* AlAs, ruthenium-on-aluminum substitution (Ru_Al), charge state +1, free-carrier scattering neglected: HSE06 (partly with r²SCAN force constants) + T-matrix and Boltzmann transport (remark: the same calculation in r2SCAN missed its lab check on dopants that give free carriers; the defect's scattering is probably a little low) κL at 300 K with 1 × 10¹⁷ defects/cm³ 99.9 W m-1 K-1, phononic thermal conductivity at 300 K with 1 × 10¹⁸ defects per cubic centimeter 98.0 W m-1 K-1, lattice thermal conductivity κl (300 K, 1e19 defects/cm³) 83.9 W m-1 K-1, lattice contribution to the thermal conductivity at 300 K with 1 × 10²⁰ defects per cm³ 44.9 W m-1 K-1, phonon heat conductivity for 1 × 10²¹ defects per cubic centimeter at 300 K 16.5 W m-1 K-1
* zinc-blende BAs, fluorine interstitial (F_i), q = -1, n_def = 1 × 10²⁰ cm⁻³, no scattering by free carriers: PBEsol (partly with r²SCAN force constants) + T-matrix and Boltzmann transport (remark: the same calculation in r2SCAN missed its lab check on dopants that give free carriers) lattice thermal conductivity κL at 300 K with the defect modeled as a massless force-constant perturbation 319 W m-1 K-1
* 3C-SiC, beryllium-on-carbon substitution (Be_C), q = +4, Be relaxed off-site to a vacancy–interstitial-like geometry, no electron–phonon scattering, defect density 1e20 cm⁻³: HSE06 (partly with r²SCAN force constants) + T-matrix and Boltzmann transport (remark: the same calculation in r2SCAN missed its lab check on dopants that give free carriers; the defect's scattering is probably a little low; may not be converged in the phonon mesh; from a small supercell, whose images affect the defect strongly) lattice thermal conductivity at 300 K with a boundary scattering length of 20 nm 27.8 W m-1 K-1, lattice thermal conductivity at 300 K with a boundary scattering length of 100 nm 56.6 W m-1 K-1, lattice thermal conductivity at 300 K with a boundary scattering length of 1000 nm 99.3 W m-1 K-1
* wurtzite AlN [P63mc], As on N's site, charge +1, 1 unpaired electron, no free-carrier scattering, 1e20 defects/cm³, averaged over directions: PBEsol (partly with r²SCAN force constants) + T-matrix and Boltzmann transport (remark: the same calculation in r2SCAN missed its lab check on dopants that give free carriers; the defect's scattering is probably a little low; leaves out scattering by the defect's spin or reorientation; from a small supercell, whose images affect the defect strongly; sensitive to a small gap between the defect's levels) phonon thermal conductivity at 300 K with defect-induced force-constant changes but no mass difference 95.4 W m-1 K-1
* GaP, carbon-on-phosphorus substitution (C_P), q = -1, n_def = 1 × 10²⁰ cm⁻³, no scattering by free carriers: PBEsol (partly with r²SCAN force constants) + T-matrix and Boltzmann transport (remark: the same calculation in r2SCAN missed its lab check on dopants that give free carriers; the defect's scattering is probably a little low) phonon thermal conductivity at 300 K with defect-induced force-constant changes but no mass difference 71.2 W m-1 K-1
* c-BN, arsenic-on-boron substitution (As_B), q = +2, n_def = 1 × 10²⁰ cm⁻³, no scattering by free carriers: r²SCAN + T-matrix and Boltzmann transport (remark: this method missed its lab check on dopants that give free carriers; the defect's scattering is probably a little low) lattice thermal conductivity at 300 K with a boundary scattering length of 20 nm 55.7 W m-1 K-1, lattice thermal conductivity at 300 K with a boundary scattering length of 100 nm 132 W m-1 K-1, lattice thermal conductivity at 300 K with a boundary scattering length of 1000 nm 222 W m-1 K-1
* α-Al2O3, copper-on-aluminum substitution (Cu_Al), neutral charge state, spin moment 2 μB, defect density 1×10²⁰ cm⁻³, orientationally averaged: HSE06 (partly with r²SCAN force constants) + T-matrix and Boltzmann transport (remark: the same calculation in r2SCAN missed its lab check; leaves out scattering by the defect's spin or reorientation) lattice thermal conductivity κL at 300 K in the mass-only approximation for defect scattering 33.5 W m-1 K-1, phonon thermal conductivity at 300 K with defect-induced force-constant changes but no mass difference 36.5 W m-1 K-1
* zinc-blende BP [F-43m], As on B's site, neutral: HSE06 (partly with r²SCAN force constants) + T-matrix and Boltzmann transport (remark: the same calculation in r2SCAN missed its lab check; rough, as it's largely extrapolated to long waves; rough, as its electronic state depends on the k-points; the force constants are rough) phonon heat conductivity for 1 × 10²¹ defects per cubic centimeter at 300 K 44.0 W m-1 K-1
* monoclinic HfO2, carbon-on-hafnium substitution (C_Hf), q = 0, C displaced into an interstitial–vacancy-like geometry, n_def = 1 × 10²⁰ cm⁻³, isotropic average: HSE06 (partly with r²SCAN force constants) + T-matrix and Boltzmann transport (remark: the same calculation in r2SCAN missed its lab check; the host's anharmonic force constants fit less well than usual) lattice thermal conductivity at 300 K with a boundary scattering length of 20 nm 4.27 W m-1 K-1, lattice thermal conductivity at 300 K with a boundary scattering length of 100 nm 6.11 W m-1 K-1, lattice thermal conductivity at 300 K with a boundary scattering length of 1000 nm 8.28 W m-1 K-1
* beta-Si3N4 [No. 176], iron-on-silicon substitution (Fe_Si), charge state -2, 4 unpaired electrons, free-carrier scattering neglected, directionally averaged: r²SCAN + T-matrix and Boltzmann transport (remark: this method missed its lab check on dopants that give free carriers; the defect's scattering is probably a little low; leaves out scattering by the defect's spin or reorientation; may not be converged in the phonon mesh; rough, as it's largely extrapolated to long waves; this method makes the pure crystal's conductivity far too high) phonon heat conductivity for 1 × 10²¹ defects per cubic centimeter at 300 K 24.6 W m-1 K-1
* cubic In2O3, arsenic interstitial (As_i), q = +3, n_def = 1 × 10²⁰ cm⁻³, no scattering by free carriers: r²SCAN + T-matrix and Boltzmann transport (remark: this method missed its lab check on dopants that give free carriers; the defect's scattering is probably a little low; rough, as an atom is too loosely held to be harmonic) lattice thermal conductivity κL at 300 K with the defect modeled as a massless force-constant perturbation 5.22 W m-1 K-1
* AlSb, carbon-on-aluminum substitution (C_Al), q = +1, n_def = 1 × 10²⁰ cm⁻³, no scattering by free carriers: r²SCAN + T-matrix and Boltzmann transport (remark: this method missed its lab check on dopants that give free carriers; the defect's scattering is probably a little low) phonon thermal conductivity at 300 K with defect-induced force-constant changes but no mass difference 31.7 W m-1 K-1